DFT results

At the HSE06 + SOC level, electrons in AgIr(SO4)2 [C2/m] shows a S at carrier concentration 1e+18 cm⁻³ and T = 900 K of -805 uV/K, a S at carrier concentration 1e+19 cm⁻³ and T = 900 K of -607 uV/K, a S at carrier concentration 1e+20 cm⁻³ and T = 900 K of -408 uV/K and a S at carrier concentration 1e+21 cm⁻³ and T = 900 K of -206 uV/K.
At the PBEsol + SOC level, 1T-Ta2CS2 [P-3m1] shows a resistivity temperature coefficient α at 300 K of 0.38 % per K, a volume resistivity at 77 K of 7.4 micro-ohm cm, a 300 K resistivity of a 8 nm line along the most conductive of the three axes of 44 micro-ohm cm, a current-weighted electron mean free path at 300 K of 4.8 nm, a Drude scattering time τ at 300 K of 6.9 fs and an electronic thermal conductivity from the Wiedemann–Franz law at 300 K of 16 W m-1 K-1.
According to HSE06 + SOC, electrons in Zr4O5N2 [No. 108] has a S at carrier concentration 1e+18 cm⁻³ and T = 300 K of -465 uV/K, a S at carrier concentration 1e+19 cm⁻³ and T = 300 K of -270 uV/K, a S at carrier concentration 1e+20 cm⁻³ and T = 300 K of -104 uV/K and a S at carrier concentration 1e+21 cm⁻³ and T = 300 K of -22 uV/K.
According to r2SCAN, AlGaS3 [No. 9] has a C44 of 27.4 GPa, a C55 of 26.8 GPa, a C66 of 23.1 GPa, a C15 of -5.0 GPa, a C25 of -1.1 GPa and a C35 of -7.5 GPa.